Simulation summary

[PBEsol] MgCdO2 (I-42d): θD from the mean sound velocity = 342.8 K
[PBEsol] Lu3GeSe2 (No. 71): θD from the mean sound velocity = 280.4 K
[PBEsol] Hf3Se (No. 63): θD from the mean sound velocity = 249.9 K
[HISS] Sn3Ge2Si3 (No. 156): θD from the mean sound velocity = 334.6 K
[PBEsol] Cd7S3Te4 (No. 44): θD from the mean sound velocity = 179.6 K
[PET-MAD-S 1.6 (machine-learned potential)] Ge5Si3C6 (No. 8): θD from the mean sound velocity = 680.1 K
[PBEsol] WTi3C4 (No. 38): θD from the mean sound velocity = 462.6 K
[MACE-MPA-0 (machine-learned potential)] Ba2Ag2S3O (Fmmm): θD from the mean sound velocity = 247.7 K
[PBEsol] La2AsBi (No. 166): θD from the mean sound velocity = 223.0 K